HSE06 hybrid DFT run on TlRu(HF2)F4 (P1) finished: calculated direct band gap = 2.69 eV
HSE06 hybrid DFT run on Cs4KNaSb2 (P-6m2) finished: calculated direct band gap = 0.96 eV, calculated Eg (with SOC) = 0.75 eV, calculated spin-orbit-corrected direct band-gap energy = 0.79 eV
HSE06 hybrid DFT run on CsWOBr4 (C2, no. 5) finished: calculated direct band gap = 1.77 eV
HSE06 hybrid DFT run on Ac4TiO4Se4 (C2/m, no. 12) finished: calculated direct band gap = 1.57 eV, calculated Eg (with SOC) = 1.47 eV, calculated spin-orbit-corrected direct band-gap energy = 1.47 eV
HSE06 hybrid DFT run on MgSn3Br2Cl6 (C2/m) finished: calculated direct band gap = 2.92 eV, calculated Eg (with SOC) = 2.75 eV, calculated spin-orbit-corrected direct band-gap energy = 2.86 eV
GW (G₀W₀@r2SCAN) run on BaY2Si3O10 (P21/m, no. 11) finished: calculated direct band gap = 7.79 eV, spectral weight of the quasiparticle peak at the VBM = 0.79, Z_CBM = 0.86, calculated Eg (with SOC) = 7.77 eV, calculated spin-orbit-corrected direct band-gap energy = 7.79 eV
HSE06 hybrid DFT run on C14H18Cl4 (P21/c, no. 14) finished: calculated direct band gap = 5.45 eV, calculated Eg (with SOC) = 5.36 eV
HSE06 hybrid DFT run on TlCaErBr6 (P-31c) (remark: 4f levels left out) finished: calculated direct band gap = 4.86 eV, calculated Eg (with SOC) = 4.43 eV, calculated spin-orbit-corrected direct band-gap energy = 4.48 eV
HSE06 hybrid DFT run on Rb2TiP2 (Ibam) finished: calculated direct band gap = 1.06 eV, calculated Eg (with SOC) = 1.06 eV
HSE06 hybrid DFT run on Ag3SbTe3 (R-3) finished: calculated direct band gap = 1.14 eV, calculated Eg (with SOC) = 0.84 eV, calculated spin-orbit-corrected direct band-gap energy = 1.09 eV
HSE06 hybrid DFT run on CaRhTeO6 (P312, no. 149) finished: calculated direct band gap = 1.74 eV
HSE06 hybrid DFT run on PtF5 (C2/c) finished: calculated direct band gap = 2.00 eV
HSE06 hybrid DFT run on Ba2ZnAmO6 (Fm-3m, no. 225) finished: calculated direct band gap = 2.30 eV
HSE06 hybrid DFT run on Ba2AuScO6 (Fm-3m, no. 225) finished: calculated direct band gap = 2.98 eV, calculated Eg (with SOC) = 2.92 eV, calculated spin-orbit-corrected direct band-gap energy = 2.92 eV
HSE06 hybrid DFT run on CsHfS3 (C2/c, no. 15) finished: calculated direct band gap = 2.73 eV, calculated Eg (with SOC) = 2.61 eV, calculated spin-orbit-corrected direct band-gap energy = 2.74 eV
HSE06 hybrid DFT run on RaFe2S4 (I4/m, no. 87) finished: calculated direct band gap = 2.70 eV, calculated Eg (with SOC) = 2.39 eV